Calculated properties

The reaction O-H* + Si(nBu)(OH)3 → O-Si(nBu)(OH)2* + H2O (Si(nBu)(OH)3 = butyltrihydroxysilane) on a-SiO2 with a surface OH coverage of 4.1 per nm² (1.45 nm² cell, gas at 10 Pa) was studied in transition-state theory on optB88-vdW//r2SCAN+rVV10 (remark: r2SCAN+rVV10 missed its lab check on sticking probabilities; one patch of a glass that a learned potential made; the slab has a lower form; with estimated vibrations), where its log10 k_fwd (k_fwd in s⁻¹, adsorbed reactant) at 250 °C equals 0.1.
Within HSE06-D3(BJ)//r2SCAN+rVV10, the reaction N-H* + WF6 → N-WF5* + HF on amorphous Si3N4 with 4.3 NH2 and 4.3 NH per nm² (1.16 nm² cell) (remark: r2SCAN+rVV10 missed its lab check on barriers; its edge-sharing tetrahedra may be unusually reactive; one patch of a glass that a learned potential made; the adsorbed molecule has a nearly broken bond; the saddle may be that of another motion; the slab has a lower form) is found to have an E_TS − E_IS, with the adsorbed state as initial state (IS) of 0.63 eV.
Ta_Sc at the Σ5 (210)[001] STGB in L1₂ Al3Sc (substituting on the most open Sc site, one solute atom per 1.12 nm²) was studied in r2SCAN (remark: not checked against measurements), where its segregation energy from substitutional solution in the Al3Sc bulk (negative when the solute is bound) equals 0.68 eV.
amorphous In-Ga-Zn oxide (In:Ga:Zn = 5:1:3) (defect-free, quenched sample 3) was studied in LAK ΔSCF on r2SCAN geometries (remark: such values missed their lab check; a learned potential made the glass), where its shift of the mean ΔBE (O 1s − In 3d) from its value in crystalline In2O3 equals -0.01 eV, its shift in the mean binding-energy separation (O 1s minus Ga 2p) with respect to crystalline β-Ga2O3 equals -0.25 eV and its shift of the mean ΔBE (O 1s − Zn 2p) from its value in crystalline ZnO equals -0.37 eV.
Within r2SCAN+rVV10//rev-vdW-DF2, the reaction Ru(dmbd)(CO)3* + O* → Ru(CH3C(CH)C(CH2)CH3)(CO)3* + OH* on Ru(10-11) (dmbd: 2,3-dimethylbutadiene) (remark: the same calculation in rev-vdW-DF2 missed its lab check) is found to have a transition-state energy relative to the separately adsorbed reactants of 1.69 eV.
Within r2SCAN+rVV10, the reaction Si2H6(g) → Si2H5* + H* (dissociative adsorption) at two bonded surface atoms (bare Si and bare Si) on otherwise hydrogen-terminated Si(110) surface (1.25 nm² cell) is found to have a zero-point vibrational contribution to the activation energy out of the adsorbed precursor state of -0.01 eV, a zero-point energy correction to the transition-state energy relative to the separated reactants of 0.03 eV, a zero-point vibrational energy (ZPVE) correction to the adsorption energy of the reactant before it reacts of 0.04 eV and a zero-point vibrational energy (ZPVE) correction to the reaction energy of the product relative to the separated reactants of 0.07 eV.
Within optB88-vdW//r2SCAN+rVV10, the reaction O-H* + Ru(EtCp)2 → O-Ru(EtCp)* + EtCpH (Ru(EtCp)2 = bis(ethylcyclopentadienyl)ruthenium) at a full inhibitor layer of 3-hexyne (bound by hexyne + H* → C6H11*; 2.5 per nm²) on a-HfO2 with a surface OH coverage of 6.7 per nm² (1.19 nm² cell) (remark: not checked against measurements; from a constrained structure, not a true saddle; one patch of a glass that a learned potential made) is found to have a transition-state energy relative to the separated reactants of 1.60 eV, an E_TS − E_IS, with the adsorbed state as initial state (IS) of 2.58 eV and a change in transition-state energy on inhibition, inhibited minus uninhibited, most favourable site on each surface of 1.20 eV.
The band of the bend of CH bonded to two C (mixed with the skeletal bend at CH bonded to two C and Hf; the 4th highest in wavenumber of 7 such; one mode per cell) at the reacting site after the step O-H* + Hf(MeCp)2Me(OMe) → O-Hf(MeCp)2(OMe)* + CH4 on hydroxylated α-Al2O3(0001) (15.3 bridging OH/nm²) (1.4 nm² cell) was studied in PBEsol (remark: such values missed their lab check in r2SCAN+rVV10; the product may have lower forms), where its harmonic normal-mode frequency equals 932 cm-1.
the gas-phase reaction Ru(C2H5)Cp(CO) + Si(OOH)(OSiH3)3 → RuH(OOSi(OSiH3)3)(C2H5)Cp(CO) (second reactant: a molecular model of a hydroperoxide; surface modeled: silica) was studied in r2SCAN-D4//ωB97X-D3(BJ) (remark: not checked against measurements), where its enthalpy of the singlet transition state relative to the separated reactants at 298 K equals 22.1 kJ mol⁻¹.
Within LAK on r2SCAN geometries, an O atom (bonded to 3 Ga; 3.74 Å from the defect) at an O vacancy holding two H (charge 0; as two H on metals; the missing O was bonded to 1 In, 1 Ga and 2 Zn; nearest metals Ga at 1.9 Å, Zn at 2.2 Å, In at 2.4 Å, Zn at 2.5 Å and Ga at 3.5 Å) in a-InGaZnO4 obtained at a quenching rate of 3 K ps⁻¹ (remark: such values missed their lab check; a learned potential made the glass) is found to have a ¹⁷O quadrupolar coupling constant C_Q of 3.77 MHz.
free-electron attachment to gas-phase Ga(PH3) producing the atomic gallium anion and neutral PH3 was studied in PBE0-D3(BJ)//ωB97X-D3(BJ) (remark: not checked against measurements; an atom's spin-orbit lowering may be too small), where its thermodynamic energy threshold E_thr at 0 K equals 0.00 eV.
the gas-phase reaction Al(OiPr)3 + H2O → Al(OH)(OiPr)2 + iPrOH was studied in transition-state theory on ωB97M(2)//PBE0-D3(BJ) (remark: not checked against measurements; the saddle lies below the separated products; the reactants first form a complex; the barrier from the reactants' complex may be much higher), where its log10 of the reaction frequency per molecule (s⁻¹) in 100 Pa of co-reactant at 400 °C equals 6.6.
Within HSE06, an As dangling bond (backed by one Al, one Ga and one In) with added OH near the interface of Al2O3 on As-terminated In0.5Ga0.5As(001) (0.8 Å into the In0.5Ga0.5As from interface 2, the lower As-terminated (001) face of In0.5Ga0.5As against Al2O3) (remark: one site in one model; the passivant doesn't stay bonded at the defect; the defect moves or rebonds away from this site; this method missed its lab check) is found to have an isotropic part of the 75As hyperfine tensor at the atom with the largest spin, charge state -1 of 457.1 MHz.
An O atom (bonded to 2 In and 2 Zn; 3.34 Å from the defect) at interstitial H (charge +1; as a hydroxyl; nearest metals Zn at 2.6 Å, In at 2.6 Å, In at 2.8 Å, Zn at 2.8 Å and Ga at 3.0 Å) in amorphous In-Ga-Zn oxide (In:Ga:Zn = 1:1:2) was studied in HSE06 on r2SCAN geometries (remark: such values missed their lab check; a learned potential made the glass; the sign means little, as η is near 1), where its ¹⁷O quadrupolar coupling constant C_Q equals -3.86 MHz.
Within rev-vdW-DF2, the reaction SiH2N(CH3)2* → SiHN(CH3)2* + H* on Si-terminated ZrSi2(021) (axes c < a < b) is found to have a length of the breaking Si-H bond in the transition state of 2.17 angstrom, a magnitude of the TS imaginary frequency with the slab atoms held fixed of 654 cm-1, a net Bader charge of the adsorbate at the transition state of -0.41 e and a ΔZPE‡ (forward) of -0.09 eV.
CH2NH on the Ni/Si-terminated NiSi(010) surface (b < a < c setting) was studied in r2SCAN+rVV10//rev-vdW-DF2 (remark: the same calculation in rev-vdW-DF2 missed its lab check on binding energies), where its ΔG of adsorption at 200 °C and a pressure of 10 Pa, harmonic adsorbate model equals -1.49 eV, its ΔG of adsorption at 300 °C and a pressure of 10 Pa, harmonic adsorbate model equals -1.22 eV and its ΔG of adsorption at 400 °C and a pressure of 10 Pa, harmonic adsorbate model equals -0.94 eV.
Within B2GP-PLYP-D3(BJ)//ωB97X-D3(BJ), the gas-phase electron-impact dissociative ionization CH2FCH2 + e⁻ → F⁺ + C2H4 + 2e⁻ (parent molecule: 2-fluoroethyl radical) (remark: not checked against measurements) is found to have a thermodynamic energy threshold E_thr at 0 K of 19.35 eV.
Within HSE06 on r2SCAN geometries, a PKA on the As sublattice of GaAs (space group F-43m) (bonded to 4 Ga, 144-atom cell at 0 K, kicked along [1 0.08 0.09], 55° from pointing at a bonded neighbour, on a line that passes 1.5 Å from the Ga atom 4.5 Å ahead, one trajectory after a recoil of 14.3 eV) (remark: not checked against measurements) is found to have a total formation energy of the relaxed residual defects of 7.29 eV.
An O atom (bonded to 1 In and 2 Ga; 3.04 Å from the defect) at interstitial H (charge -1; as a hydroxyl; nearest metals Ga at 2.4 Å, Zn at 2.6 Å, In at 2.8 Å, In at 2.9 Å and Ga at 3.2 Å) in a-In–Ga–Zn–O with cation ratio In:Ga:Zn = 1:4:1 was studied in r2SCAN (remark: not checked against measurements; a learned potential made the glass; metals trap two of the electrons, and in HSE06 such forms are almost never as stable as charge +1; without the cell's charged background, about 0.2 eV higher per unit of positive charge; with the core hole its sign may differ), where its initial-state O 1s core-level binding energy shift relative to the O average in the defect-free film equals 0.00 eV and its O 1s binding energy shift without final-state effects, relative to the same atom in the absence of the defect equals -0.26 eV.
Within r2SCAN+rVV10//rev-vdW-DF2, gaseous Ga2I6 in the saturated vapor over solid Ga2I6 (molecular crystal, space group P21/c, 2 formula units per primitive cell) (remark: the same calculation in rev-vdW-DF2 missed its lab check on differences between like compounds; melting and decomposition are ignored) is found to have a vapor mole fraction y_i at P_sat = 1 Torr of 0.23.
Within ωB97M-V//ωB97X-D3(BJ), the gas-phase dissociation AlMeCl⁻ → AlCl + CH3⁻ (remark: not checked against measurements) is found to have a dissociation energy (T = 0 K) of 2.86 eV.
gaseous WI5⁻ (triplet, anion of: tungsten pentaiodide) was studied in B2GP-PLYP-D3(BJ)//ωB97X-D3(BJ) (remark: the singlet is spin-contaminated, so the true gap is probably about twice this), where its singlet–triplet splitting ΔE_ST (singlet minus triplet, no ZPE) equals 0.31 eV.
Within ωB97M(2) with measured sublimation enthalpies and rev-vdW-DF2's formation energy of the solid, the reaction MoOCl4(g) + 5 SiH3Cl(g) → MoSi2(s) + 2 SiCl2(g) + SiO(g) + 5 H2(g) + 5 HCl(g) (remark: the same calculation in ωB97M-V missed its lab check) is found to have a change in enthalpy on reaction, ΔH, at 298 K of 2.68 eV.
The C–C complex, with each C sitting off-centre in its own Ni vacancy, in NiAl (space group Pm-3m) (CsCl type structure, 108-site supercell, 2.97 Å apart, on lattice sites 4.05 Å apart, sharing 2 host neighbours, each C beside 1 Ni and 4 Al) was studied in r2SCAN, where its change in relaxation volume upon pair formation equals 0.3 Å3, its maximum displacement d_max of the host atoms equals 0.25 angstrom, its C Bader charge equals -2.38 e, its closest C-Ni contact equals 1.94 angstrom and its off-centre shift of carbon relative to its lattice site equals 1.16 angstrom.